Calculated properties

Task: estimate the DFT-HSE06 result for Ag2SiP2 (I-42d).
Answer: calculated smallest direct band-gap energy Eg,dir 0.70 eV, crystallographic density Dx 5.52 g/cm3 and decomposition energy ΔEd (compound minus competing phases) -33 meV atom⁻¹

Q: What does DFT-HSE06 give for NaAg23S8F8 (P1)?
A: The calculated smallest direct band-gap energy Eg,dir is 1.38 eV.